DFT results

With r²SCAN+rVV10 with HSE06 band edges, we obtain for Ge on P's site in In4AsP3 (space group Amm2) (site 2b at 0.5 0 0.37) a number of unpaired electrons in the 0 charge state of 1 and a number of unpaired electrons in the -1 charge state of 0.00.

Calculations on the (11-1) surface of Hf5S8 (space group C2/m) (ending in 2 S over 2 Hf) with r²SCAN yield an outward relaxation of surface S atoms relative to the slab center of 0.09 Å.